DFT results

TaCoGe [P4/nmm] (uniaxial [001] strain of +1.5%, laterally clamped) was studied in SevenNet-l3i5 (machine-learned potential), where its lowest optical-branch frequency at the BZ center (negative for an imaginary mode) equals 71.87 cm^-1.

CrIr3 [Pm-3m] (+1.5% equibiaxial strain in (110)) was studied in PET-OMat-S (machine-learned potential) (remark: without LO-TO splitting), where its maximum zone-center phonon frequency (no LO-TO splitting) equals 177 cm^-1.

Within DFT-r2SCAN, Na4CdN2 [R-3m] is found to have an average volume per atom of 17.1 A^3/atom.

Within DFT-HSE06, Ge2Si [P3m1] is found to have a calculated energy gap of 1.09 eV.

Within PET-MAD-S 1.6 (machine-learned potential), Sc4Ru [I4/m] is found to have an average volume per atom of 21.6 A^3/atom.

Within DFT-PBEsol, Mg2GaPN4 [Pmn21] (remark: without LO-TO splitting) is found to have a maximum zone-center phonon frequency (no LO-TO splitting) of 922 cm^-1.

SrCaSn2Te3S [Pm] was studied in DFT-r2SCAN, where its formation energy from the elements equals -1.13 eV atom⁻¹.

Within DFT (LDA), LaBi2O4Br [P4/mmm] is found to have an average volume per atom of 17.5 A^3/atom.

AlSiTe3 [C2/m] (using the InSiTe3 cell parameters) was studied in MVS, where its calculated direct band gap equals 1.948 eV.

CdZn3Se3Te [R3m] was studied in Stillinger-Weber (force field), where its lowest optical-branch frequency at the BZ center (negative for an imaginary mode) equals 96.14 cm^-1.

Within DFT-PBEsol, NaGeAs [P63mc] is found to have a C33 of 50.78 GPa, a C44 of 16.24 GPa, a ν_VRH of 0.236, a vL (polycrystal) of 4.120 km/s, a speed of sound (shear waves, polycrystal) of 2.421 km/s and a Debye temperature from elastic wave velocities of 279.7 K.

Ti2Hf5C7 [R3m] was studied in DFT-PBEsol, where its B0 equals 162 GPa.